Simulation summary

| Crystal | Space group | System | Method | Result |
|---|---|---|---|---|
| barium ytterbium nickel oxide (BaYb<sub>2</sub>NiO<sub>5</sub>) | Immm | (100) surface, 3.7 Å film | LDA | density of states within about 0.2 eV of the Fermi energy 2.084 states/eV per atom; spin polarization near the Fermi level -74.84 %; maximum spin magnetic moment on a single atom 0.975 μ_B |
| SiSSe | P2<sub>1</sub>/c | - | HSE06+D3 | average layer-to-layer distance 6.482 Å |